Computed values

Q: What does r2SCAN give for RbNa$_{2}$AgO$_{2}$ in Pnnm (lattice fixed to that of RbNa$_{2}$AuO$_{2}$)?
A: The lowest optical phonon at the zone centre (negative if imaginary) is 41.98 cm⁻¹.

Task: estimate the r2SCAN result for Ga5AlSb6 in P31m.
Answer: lowest optical phonon at the zone centre (negative if imaginary) 43.96 cm⁻¹, mean lattice thermal conductivity at 300 K 30.50 W/(m K), lattice thermal conductivity across the c axis at 300 K 30.41 W/(m K), lattice thermal conductivity along the c axis at 300 K 30.67 W/(m K) and mean lattice thermal conductivity at 300 K with a single isotope of each element 31.05 W/(m K)

Q: What does PET-OMat-S (machine-learned potential) give for BeAg₂TiS₄ (beryllium silver titanium sulfide) in I4̄2m (ε_[100] = -1%, uniaxial)?
A: The lowest optical phonon at the zone centre (negative if imaginary) is 50.21 cm⁻¹.

Q: What does r²SCAN+D3(BJ) give for TiPtS$_{2}$Se$_{2}$ in P3m1?
A: The lowest optical phonon at the zone centre (negative if imaginary) is 30.39 cm⁻¹.

Q: What does PBEsol give for CrFeCoSi in F$\bar{4}$3m?
A: The lowest optical phonon at the zone centre (negative if imaginary) is 257.9 cm⁻¹.

Task: estimate the PBEsol result for Sr$_{6}$ZrSe$_{8}$ in Fm$\bar{3}$m.
Answer: lowest optical phonon at the zone centre (negative if imaginary) 57.69 cm⁻¹, mean electronic relative permittivity 5.621, mean lattice thermal conductivity at 300 K 3.325 W/(m K), mean lattice thermal conductivity at 300 K with a single isotope of each element 3.378 W/(m K), long-wavelength refractive index (mean over directions) 2.371 and birefringence (extraordinary less ordinary index) 0.000

Task: estimate the PBEsol result for orthorhombic perovskite SrZrO$_{3}$ in Pnma ((001) biaxial strain, ε = +2%).
Answer: lowest optical phonon at the zone centre (negative if imaginary) 92.15 cm⁻¹, mean electronic relative permittivity 4.673 and long-wavelength refractive index (mean over directions) 2.162

Q: What does MACE-MPA-0 (machine-learned potential) give for CsAuHgTe$_{2}$ in Cmme?
A: The lowest optical phonon at the zone centre (negative if imaginary) is 10.87 cm⁻¹.

Q: What does rVV10 give for Zr$_{3}$S$_{4}$Te$_{2}$ in P$\bar{3}$m1 (P = 3 GPa)?
A: The lowest optical phonon at the zone centre (negative if imaginary) is 27.32 cm⁻¹.

Q: What does PET-MAD-S 1.6 (machine-learned potential) give for Ag$_{2}$HgSiSe$_{4}$ in I$\bar{4}$2m (strained +4.5% in shear between [110] and [001])?
A: The lowest optical phonon at the zone centre (negative if imaginary) is 17.19 cm⁻¹.

Q: What does PBEsol give for ZrAuCu$_{4}$ in F$\bar{4}$3m (+1.6% biaxial strain in (111), no Poisson relaxation)?
A: The lowest optical phonon at the zone centre (negative if imaginary) is 96.25 cm⁻¹.

Task: estimate the PBEsol result for V3W5 in Im-3m.
Answer: lowest optical phonon at the zone centre (negative if imaginary) 150.1 cm⁻¹

Task: estimate the PBEsol result for Nb2MoO8 in P1 (+0.8% biaxial strain in the (001) plane).
Answer: lowest optical phonon at the zone centre (negative if imaginary) 59.83 cm⁻¹, mean electronic relative permittivity 5.329 and long-wavelength refractive index (mean over directions) 2.308

Q: What does PBEsol give for Zn2Ge2Bi3As in C2?
A: The lowest optical phonon at the zone centre (negative if imaginary) is 31.90 cm⁻¹.

Task: estimate the r2SCAN result for Rb2LiAlF6 in Fm-3m.
Answer: lowest optical phonon at the zone centre (negative if imaginary) 116.8 cm⁻¹, mean electronic relative permittivity 2.109, long-wavelength refractive index (mean over directions) 1.452 and birefringence (extraordinary less ordinary index) 0.000

Q: What does PBEsol give for CaIrSi$_{3}$ in I4mm?
A: The lowest optical phonon at the zone centre (negative if imaginary) is 140.1 cm⁻¹.

Q: What does CHGNet 0.3.0+D3(BJ) (machine-learned potential) give for CuSeO3 in P-1 (at 4 GPa) (remark: not the ground state)?
A: The lowest optical phonon at the zone centre (negative if imaginary) is 76.03 cm⁻¹.

Task: estimate the r2SCAN result for TaNb2Au6 in R-3m (at 6 GPa).
Answer: lowest optical phonon at the zone centre (negative if imaginary) 53.62 cm⁻¹

Task: estimate the PBEsol result for Rb$_{2}$SrSnS$_{4}$ in I$\bar{4}$2m.
Answer: lowest optical phonon at the zone centre (negative if imaginary) 57.79 cm⁻¹, mean electronic relative permittivity 4.584, long-wavelength refractive index (mean over directions) 2.141 and birefringence (extraordinary less ordinary index) 0.085

Q: What does EAM (force field) give for Ti$_{2}$ZrAl$_{5}$ in I4/mmm?
A: The lowest optical phonon at the zone centre (negative if imaginary) is 67.67 cm⁻¹.

Task: estimate the r2SCAN result for cuprite Cu$_{2}$O (strained +1.5% in shear between [110] and [001]).
Answer: lowest optical phonon at the zone centre (negative if imaginary) 71.31 cm⁻¹

Q: What does PBEsol give for InAl$_{3}$As$_{3}$N in Pm?
A: The lowest optical phonon at the zone centre (negative if imaginary) is 33.62 cm⁻¹.

Q: What does r2SCAN give for Sr$_{2}$CdSe$_{2}$F$_{2}$ in P$\bar{4}$m2?
A: The lowest optical phonon at the zone centre (negative if imaginary) is 61.02 cm⁻¹, the mean electronic relative permittivity is 4.435 and the long-wavelength refractive index (mean over directions) is 2.106.

Q: What does MACE-MPA-0 (machine-learned potential) give for CdSnPAs in R3m?
A: The lowest optical phonon at the zone centre (negative if imaginary) is 52.40 cm⁻¹.

Q: What does r2SCAN give for Sr$_{4}$BaS$_{5}$ in I4/mmm?
A: The lowest optical phonon at the zone centre (negative if imaginary) is 48.09 cm⁻¹, the mean lattice thermal conductivity at 300 K is 6.050 W/(m K), the lattice thermal conductivity across the c axis at 300 K is 6.760 W/(m K) and the mean lattice thermal conductivity at 300 K with a single isotope of each element is 6.082 W/(m K).

Q: What does r2SCAN give for Au$_{3}$Pd$_{2}$ in I4/mmm?
A: The lowest optical phonon at the zone centre (negative if imaginary) is 56.50 cm⁻¹.

Task: estimate the SevenNet-0+D3(BJ) (machine-learned potential) result for LaYO$_{2}$ in R$\bar{3}$m.
Answer: lowest optical phonon at the zone centre (negative if imaginary) 41.70 cm⁻¹

Q: What does PBEsol give for RuCu in I4$_{1}$/amd?
A: The lowest optical phonon at the zone centre (negative if imaginary) is 176.8 cm⁻¹, the resistivity from phonons at 300 K (in the basal plane) is 20.02 μΩ cm, the resistivity from phonons at 300 K (along c) is 31.06 μΩ cm, the electron-phonon coupling constant λ is 0.575 and the electrons' mean free path at 300 K is 3.237 nm.

Q: What does PBEsol give for CaLaCu in Cmcm?
A: The lowest optical phonon at the zone centre (negative if imaginary) is 57.03 cm⁻¹.

Task: estimate the EAM (force field) result for Ni5Al3 in Cmmm (+1% biaxial strain in the (010) plane).
Answer: lowest optical phonon at the zone centre (negative if imaginary) 103.9 cm⁻¹

Q: What does PET-OMAD-S+D3(BJ) (machine-learned potential) give for Be2Hg2STe3 in Pmm2 (-3% biaxial strain in the (001) plane, other dimensions held)?
A: The lowest optical phonon at the zone centre (negative if imaginary) is -25.22 cm⁻¹.

Q: What does MACE-MPA-0 (machine-learned potential) give for In$_{2}$Al$_{4}$P$_{3}$Sb$_{3}$ in P3m1 ((11$\bar{2}$0) biaxial strain, ε = -3%)?
A: The lowest optical phonon at the zone centre (negative if imaginary) is 23.22 cm⁻¹.